DFT results

- CoRhRu2 (#10), +2.25% shear strain between [100] and [010]: rVV10 DOS within ~0.2 eV of E_F 1.319 states/eV per atom, average band velocity magnitude at E_F 4.075 10⁵ m/s, strain energy 3.701 meV atom⁻¹, shear stress σ_s 3.912 GPa
- TaTe2, sheet: revPBE (remark: doubtful) DOS within ~0.2 eV of E_F 0.651 states/eV per atom
- AgRu3 (#221): PW91 DOS within ~0.2 eV of E_F 1.442 states/eV per atom, average band velocity magnitude at E_F 3.505 10⁵ m/s, electron spin polarization in an energy window around E_F 17.64 %, maximum local spin moment 0.453 μ_B
- Bi4Cd3Nb2 (#215): LDA DOS within ~0.2 eV of E_F 0.849 states/eV per atom
- fcc Pd, -1% biaxial strain in the (110) plane: PBEsol DOS within ~0.2 eV of E_F 2.100 states/eV per atom, average band velocity magnitude at E_F 3.010 10⁵ m/s, strain energy 2.207 meV atom⁻¹, average in-plane stress (σ_xx + σ_yy)/2 (tensile > 0) -2.607 GPa
- C2Ge2TaZr3 (#35): r²SCAN DOS within ~0.2 eV of E_F 0.449 states/eV per atom
- CoRuSi4 (#123): r²SCAN DOS within ~0.2 eV of E_F 0.388 states/eV per atom
- Fe2S3 (#167), +3% uniaxial strain along [0001]: WC (remark: doubtful) DOS within ~0.2 eV of E_F 0.483 states/eV per atom
- PtNiAl2 (P4/mmm): LDA DOS within ~0.2 eV of E_F 0.378 states/eV per atom, average band velocity magnitude at E_F 7.646 10⁵ m/s
- ordered Ta0.5Nb0.5S2 (#187), +2.4% biaxial strain in the (0001) plane, other dimensions held: TPSS DOS within ~0.2 eV of E_F 0.909 states/eV per atom
- LiZnH2 (P4/mmm), on the lattice of AgZnH2: LDA DOS within ~0.2 eV of E_F 0.201 states/eV per atom, average band velocity magnitude at E_F 9.198 10⁵ m/s
- ORu2Si (#187): PBEsol DOS within ~0.2 eV of E_F 0.949 states/eV per atom
- HgSeSnTe (#6), +0.8% biaxial strain in the (100) plane: r²SCAN (remark: doubtful: the k-mesh, or the interpolation on it, may be too coarse) DOS within ~0.2 eV of E_F 0.394 states/eV per atom
- GaMo3SnZr3 (#146), +2.25% uniaxial strain along [1-100]: PBEsol DOS within ~0.2 eV of E_F 1.056 states/eV per atom, strain energy 2.650 meV atom⁻¹, axial stress under uniaxial loading (tensile positive) 2.782 GPa
- ordered W0.5Mo0.5N (#25): SCAN DOS within ~0.2 eV of E_F 0.488 states/eV per atom, average band velocity magnitude at E_F 5.934 10⁵ m/s
- Pb2TiAsO6 (Fm-3m), at 4 GPa: r²SCAN DOS within ~0.2 eV of E_F 0.146 states/eV per atom